Computed values

1. tetragonal AgCuAl2Se4 (I-4): PBEsol mean electron effective mass 0.11 m_e
2. hexagonal CsYS2 (P63/mmc): MS-B86bl theoretical band gap 2.73 eV
3. tetragonal Zr4NiGe (I422): MACE-MPA-0 (machine-learned potential) formation energy -0.50 eV/atom
4. zinc-blende cadmium selenide (F-43m), +2% biaxial strain in the (110) plane: PBEsol energy relative to the unstrained cell 5.019 meV/atom, mean in-plane stress, positive in tension 1.560 GPa
5. tetragonal Nb4CuAl (I422): HSE06 elastic constant C33 319.5 GPa, elastic constant C44 97.76 GPa, Poisson's ratio (Hill average) 0.294, longitudinal speed of sound in a polycrystal 6.149 km/s, transverse speed of sound in a polycrystal 3.322 km/s, elastic Debye temperature 433.0 K
6. Ba2HfZrSi2O10 (P-1): MACE-MPA-0 (machine-learned potential) highest zone-centre vibration of the computed cell 895.0 cm⁻¹
7. cubic CaMgZnAl (F-43m), at 1.5 GPa: LDA volume 19.2 Å³/atom
8. MgAgSn2 (P4/mmm): rMS-RPBEl volume 22.5 Å³/atom